First-principles data

Task: estimate the DFT-HSE06 result for C on O's site next to interstitial H in monoclinic HfO2 (P21/c) (on the O site with 3 Hf neighbours at a mean 2.08 Å, net spin 1 μB at charge +2 and 0 μB at charge +1) (remark: it has rearranged away from the named sites; one charge is never the lowest (negative U)).
Answer: E(2+/+) - E_VBM 2.45 eV and E_CBM - E(2+/+) 3.27 eV

Q: What does r²SCAN+rVV10 with spin–orbit coupling give for In on B's site beside a vacancy of N in free-standing monolayer h-BN (remark: such values missed their lab check)?
A: The E(+/0) - E_VBM is 1.05 eV, the absolute (+1/0) transition level (vacuum level = 0) is -4.99 eV, the E(0/−) - E_VBM is 2.95 eV and the absolute (0/-1) transition level (vacuum level = 0) is -3.09 eV.

Q: What does DD-RSH-CAM give for boron in an interstitial position in gallium(III) arsenide (GaAs) (remark: a lower state may be missing; spin-orbit coupling matters here, and is left out; this method missed its lab check)?
A: The E(+/−) - E_VBM is 1.13 eV and the E_CBM - E(+/−) is 0.45 eV.

Task: estimate the DFT-HSE06 result for Ga on Al's site in Al7BN8 (Cm) (an ordered alloy, on the 4b site with 4 N neighbours at a mean 1.90 Å) (remark: the host's gap may be too narrow).
Answer: E(2+/0) - E_VBM 0.70 eV and E_CBM - E(2+/0) 4.36 eV

Q: What does DFT-HSE06 give for a zirconium vacancy in ordered Hf0.5Zr0.5O2 (Pc) (net spin 1 μB at charge -3 and 0 μB at charge -4, in a metastable form at charge -4) (remark: one charge is never the lowest (negative U))?
A: The E(3−/4−) - E_VBM is 1.82 eV and the E_CBM - E(3−/4−) is 3.80 eV.

Q: What does r²SCAN+rVV10 with HSE06 band edges give for boron replacing selenium in monoclinic arsenic(III) selenide (on the 4e site with 2 As neighbours at a mean 2.41 Å) (remark: a lower state may be missing)?
A: The E(+/−) - E_VBM is 0.80 eV and the E_CBM - E(+/−) is 1.20 eV.

Task: estimate the DFT-r2SCAN result for a silicon vacancy in 4H-silicon carbide (on the quasi-cubic site of Si, net spin 2 μB at charge -2 and 1 μB at charge -3) (remark: this method missed its lab check).
Answer: E(2−/3−) - E_VBM 2.34 eV and E_CBM - E(2−/3−) 0.27 eV

Task: estimate the r²SCAN+rVV10 with HSE06 band edges + a hydrogenic model with r²SCAN's band mass result for a substitutional germanium dopant in trigonal tellurium (P3121) (remark: an unsure finite-size correction; spin-orbit coupling matters here, and is left out; this method missed its lab check).
Answer: E(−/2−) - E_VBM 0.01 eV and E_CBM - E(−/2−) 0.60 eV